Simulation summary

- W3Si2 (space group P4/mbm): HSE06 average DOS within approximately ±0.2 eV of the Fermi level 0.347 states/eV per atom
- CaGaSc (space group No. 194): N12 average DOS within approximately ±0.2 eV of the Fermi level 0.269 states/eV per atom
- SrPdZnAl2 (space group I4mm): r2SCAN average DOS within approximately ±0.2 eV of the Fermi level 0.489 states/eV per atom
- MnTa₂ (space group No. 11): HSE06 average DOS within approximately ±0.2 eV of the Fermi level 0.609 states/eV per atom
- AsPZr (space group No. 129): PBEsol average DOS within approximately ±0.2 eV of the Fermi level 0.374 states/eV per atom, isotropic shear modulus μ (Hill approximation) 53.91 GPa, E_VRH 142.0 GPa, elastic stiffness c11 196.6 GPa, elastic stiffness c12 95.54 GPa, elastic stiffness c13 81.43 GPa
- Cu₂Se₃Si (space group No. 44): LDA average DOS within approximately ±0.2 eV of the Fermi level 0.103 states/eV per atom
- Ag₅Pt (space group No. 65), fixed Rh₅Pt cell: r2SCAN average DOS within approximately ±0.2 eV of the Fermi level 0.221 states/eV per atom
- Al₂Ru (space group No. 225): HSE06 average DOS within approximately ±0.2 eV of the Fermi level 0.351 states/eV per atom, average band velocity magnitude at E_F 9.255 10⁵ m/s
- CHf₂N₂V (space group No. 44): WC (remark: not the ground state; doubtful) average DOS within approximately ±0.2 eV of the Fermi level 0.482 states/eV per atom
- GaRu₈ (space group No. 139): r2SCAN average DOS within approximately ±0.2 eV of the Fermi level 0.778 states/eV per atom
- CuPdY₂ (space group No. 225): MS2 average DOS within approximately ±0.2 eV of the Fermi level 0.673 states/eV per atom, average band velocity magnitude at E_F 5.427 10⁵ m/s
- AuCl₆Zr (space group No. 2): vdW-DF3-opt2 average DOS within approximately ±0.2 eV of the Fermi level 0.574 states/eV per atom
- Al₂Hf₆Ni (space group No. 189): HSE06 average DOS within approximately ±0.2 eV of the Fermi level 0.615 states/eV per atom
- PtRu (space group No. 166): PBEsol average DOS within approximately ±0.2 eV of the Fermi level 1.371 states/eV per atom, average band velocity magnitude at E_F 4.429 10⁵ m/s, Drude plasma energy ħω_p averaged over directions 8.227 eV, in-plane Drude plasma frequency 8.158 eV, ħω_p,c 8.365 eV, bulk resistivity × MFP, directional mean 4.093 10⁻¹⁶ Ω m²
- MgNiRuZr (space group No. 216): optB88-vdW average DOS within approximately ±0.2 eV of the Fermi level 0.376 states/eV per atom, average band velocity magnitude at E_F 3.353 10⁵ m/s
- VMo (space group Pm-3m): optB88-vdW average DOS within approximately ±0.2 eV of the Fermi level 0.685 states/eV per atom, average band velocity magnitude at E_F 6.749 10⁵ m/s